First-principles data

a-W0.56N0.39Mo0.05 by r2SCAN meta-GGA (remark: a learned potential made the glass; not converged) => thermoelectric power at 300 K -0.2 μV/K
W0.51Hf0.39Ni0.1 metallic glass by r2SCAN meta-GGA (remark: a learned potential made the glass; some cells are partly ordered; not converged) => thermoelectric power at 300 K 3.8 μV/K
Zr0.51Al0.28Si0.21 metallic glass by r2SCAN meta-GGA (remark: a learned potential made the glass; not converged) => thermoelectric power at 300 K -1.8 μV/K
amorphous Zr50Mo38N12 by r2SCAN meta-GGA (remark: a learned potential made the glass; some cells are partly ordered; not converged) => thermoelectric power at 300 K 0.2 μV/K
amorphous Ta62Nb23B8Pd7 by r2SCAN meta-GGA (remark: a learned potential made the glass; not converged) => thermoelectric power at 300 K 1.8 μV/K
a-W-B-Ir (40 at.% B and 10 at.% Ir, balance W) by r2SCAN meta-GGA (remark: a learned potential made the glass; not converged) => thermoelectric power at 300 K 2.4 μV/K
a-B0.4Mo0.37W0.13N0.1 by r2SCAN meta-GGA (remark: a learned potential made the glass; not converged) => thermoelectric power at 300 K 2.6 μV/K
amorphous Ni66B15P11Si8 by r2SCAN meta-GGA (remark: a learned potential made the glass; not converged) => thermoelectric power at 300 K 2.8 μV/K
Cu0.58Mo0.42 metallic glass by r2SCAN meta-GGA (remark: a learned potential made the glass; the alloy has partly unmixed; some cells are partly ordered; not converged) => thermoelectric power at 300 K -0.6 μV/K
amorphous Ni50Y50 by r2SCAN meta-GGA (remark: a learned potential made the glass; not converged) => thermoelectric power at 300 K -1.4 μV/K
Zr0.62Cu0.38 metallic glass by r2SCAN meta-GGA (remark: a learned potential made the glass; not converged) => thermoelectric power at 300 K 0.4 μV/K
amorphous Hf60Cu40 by r2SCAN meta-GGA (remark: a learned potential made the glass; not converged) => thermoelectric power at 300 K 4.3 μV/K
Zr0.525Cu0.179Ni0.146Al0.1Ti0.05 metallic glass by r2SCAN meta-GGA (remark: a learned potential made the glass; not converged) => thermoelectric power at 300 K 2.8 μV/K
Al-La metallic glass (10 at.% La, balance Al) by r2SCAN meta-GGA (remark: a learned potential made the glass; not converged) => thermoelectric power at 300 K 0.5 μV/K
a-Mo0.54B0.4P0.06 by r2SCAN meta-GGA (remark: a learned potential made the glass; not converged) => thermoelectric power at 300 K -1.8 μV/K
amorphous W58Ni28Si14 by r2SCAN meta-GGA (remark: a learned potential made the glass; not converged) => thermoelectric power at 300 K 0.8 μV/K
W0.76Zn0.24 metallic glass by r2SCAN meta-GGA (remark: a learned potential made the glass; some cells are partly ordered; not converged) => thermoelectric power at 300 K 1.4 μV/K
Ni0.67Zr0.33 metallic glass by r2SCAN meta-GGA (remark: a learned potential made the glass; some cells are partly ordered; not converged) => thermoelectric power at 300 K 0.1 μV/K
Ta0.62Cu0.23Ir0.08Pt0.07 metallic glass by r2SCAN meta-GGA (remark: a learned potential made the glass; some cells are partly ordered; not converged) => thermoelectric power at 300 K 2.0 μV/K
amorphous Mg70Cu30 by r2SCAN meta-GGA (remark: a learned potential made the glass; not converged) => thermoelectric power at 300 K 3.6 μV/K
Cu-Y metallic glass (25 at.% Y, balance Cu) by r2SCAN meta-GGA (remark: a learned potential made the glass; not converged) => thermoelectric power at 300 K 3.1 μV/K
Ni0.61Au0.22P0.17 metallic glass by r2SCAN meta-GGA (remark: a learned potential made the glass; the alloy has partly unmixed; not converged) => thermoelectric power at 300 K 0.1 μV/K
Ta0.65Ni0.35 metallic glass by r2SCAN meta-GGA (remark: a learned potential made the glass; not converged) => thermoelectric power at 300 K 0.6 μV/K
W0.65Al0.19Ni0.16 metallic glass by r2SCAN meta-GGA (remark: a learned potential made the glass; some cells are partly ordered; not converged) => thermoelectric power at 300 K 1.0 μV/K
B0.4Mo0.34W0.16Ti0.1 metallic glass by r2SCAN meta-GGA (remark: a learned potential made the glass; not converged) => thermoelectric power at 300 K -0.9 μV/K
a-W0.67N0.33 by r2SCAN meta-GGA (remark: a learned potential made the glass; not converged) => thermoelectric power at 300 K -6.4 μV/K
Ta-P metallic glass (25 at.% P, balance Ta) by r2SCAN meta-GGA (remark: a learned potential made the glass; not converged) => thermoelectric power at 300 K -1.7 μV/K
a-W-N (20 at.% N, balance W) by r2SCAN meta-GGA (remark: a learned potential made the glass; not converged) => thermoelectric power at 300 K -2.2 μV/K
amorphous Cu66Ni19P15 by r2SCAN meta-GGA (remark: a learned potential made the glass; not converged) => thermoelectric power at 300 K -0.1 μV/K
amorphous Ti53Si32Cu15 by r2SCAN meta-GGA (remark: a learned potential made the glass; not converged) => thermoelectric power at 300 K 2.4 μV/K
Ni0.5W0.24Ir0.14B0.12 metallic glass by r2SCAN meta-GGA (remark: a learned potential made the glass; not converged) => thermoelectric power at 300 K 2.9 μV/K
W0.7B0.17Si0.13 metallic glass by r2SCAN meta-GGA (remark: a learned potential made the glass; not converged) => thermoelectric power at 300 K -1.2 μV/K